Calculated properties

r2SCAN+rVV10 run on SiGa (I-4m2) (remark: doubtful: it includes the strain energy of another functional's geometry) finished: heat of formation = 0.35 eV/atom
PBEsol run on Ga₂SeS, sheet finished: m_e* = 0.19 m_e
PBEsol run on Li₂TaNbO₆ (Fm-3m) finished: lowest ω_opt(Γ) (< 0 if imaginary) = -226.3 cm^-1, average electronic part of the relative permittivity = 5.744, directionally averaged long-wavelength refractive index = 2.397, birefringence (n_e − n_o) = 0.000
rVV10 run on Pb₂SnI₆ (P-3m1), (0001) in-plane biaxial strain of +3%, no out-of-plane cell relaxation finished: ΔE vs. the undeformed cell = 8.972 meV/atom, mean in-plane stress σ_∥ (positive = tensile) = 1.051 GPa
LDA run on InMn₂AlSn₂ (P4mm), magnetic moments reversed on every other (110) plane finished: magnetic moment = 0.00 μB per atom
r2SCAN run on rock-salt PbTe (Fm-3m), under 6 GPa finished: theoretical band gap = 0.76 eV [lab value: PbTe (Fm-3m) at ambient pressure: band gap = 0.29 eV (bulk)]
SCAN run on PtCo₃SiGe₃ (Pm) (remark: doubtful: it includes the strain energy of another functional's geometry) finished: heat of formation = -0.37 eV/atom
PBEsol run on Ti4Hf4CN7 (Amm2), on the lattice of Ti4V4CN7 finished: electronic DOS in a window of about ±0.4 eV centered on the Fermi energy = 0.271 states/eV per atom
PBE run on GeSe, sheet, uniaxial strain of -1.6% in the sheet plane, transverse to the shortest primitive vector finished: average nearest-neighbor distance = 2.547 Å, z_max − z_min of the atomic positions = 1.452 Å, shortest Se–neighbor distance in the first coordination shell = 2.547 Å, longest Se bond length in the first coordination shell = 2.562 Å, lateral strain ε_lat (in-plane) = 0.371 %
PBE run on Ru2Si (Pnma) (remark: doubtful: it includes the strain energy of another functional's geometry) finished: heat of formation = -0.34 eV/atom
optB86b-vdW run on Si₂CGe (R3m) finished: electronic DOS in a window of about ±0.2 eV centered on the Fermi energy = 0.229 states/eV per atom, Fermi velocity averaged over the Fermi surface = 7.399 10⁵ m/s
PBEsol run on SrAgSBr (P4/nmm) (remark: doubtful) finished: m_h* (harmonic average over directions) = 1.190 m_e
PBEsol run on TaNbAl₆ (Cmmm), -1.5% (010) biaxial strain finished: lattice constant a = 5.330 Å, cell parameter along the b axis = 8.582 Å, lattice parameter c = 5.329 Å, crystal density = 5.937 g cm⁻³, average nearest-neighbor distance = 2.664 Å, shortest Al–neighbor distance in the first coordination shell = 2.663 Å
PBE run on Ni₂GaAs (Pmn2₁), uniaxially strained by +2% along [010] finished: longest Ni bond length in the first coordination shell = 3.021 Å, mean transverse strain ε_trans = -0.815 %
r2SCAN run on Ba5MoV4O15 (Cmmm) finished: magnetic moment = 0.24 μB per atom
PBEsol run on AsNbSe2Te2 (P-6m2) (remark: doubtful: it includes the strain energy of another functional's geometry) finished: heat of formation = -0.33 eV/atom
r2SCAN+rVV10 run on Sr2TiFeO6 (P4/mmm) finished: heat of formation = -2.93 eV/atom
PBE+D3(BJ) run on MoSeTe (P3m1), +1.5% biaxial strain in the (0001) plane finished: ΔE vs. the undeformed cell = 5.361 meV/atom, mean in-plane stress σ_∥ (positive = tensile) = 2.665 GPa
CHGNet 0.3.0 (machine-learned potential) run on Hf₂ZrS₂Se₄, sheet (remark: without LO-TO splitting) finished: highest-frequency Γ mode without LO–TO splitting = 260 cm^-1
PBE+D3(BJ) run on NbWN₂Cl₂ (Cm), +1.2% (100) biaxial strain finished: electronic DOS in a window of about ±0.2 eV centered on the Fermi energy = 0.295 states/eV per atom, ΔE vs. the undeformed cell = 4.724 meV/atom, mean in-plane stress σ_∥ (positive = tensile) = 4.379 GPa
LDA run on antifluorite Mg₂Sn (Fm-3m), under 1 GPa finished: lowest ω_opt(Γ) (< 0 if imaginary) = 203.4 cm^-1
LDA run on Al₃NAs₂ (P3m1) finished: heat of formation = -0.53 eV/atom
PBEsol run on tulameenite (FePt₂Cu) (remark: not the ground state) finished: theoretical band gap = 0.00 eV
PBEsol run on NiB (Cmcm), under uniaxial strain of +1.5% in the [001] direction, other dimensions fixed finished: lowest ω_opt(Γ) (< 0 if imaginary) = 198.9 cm^-1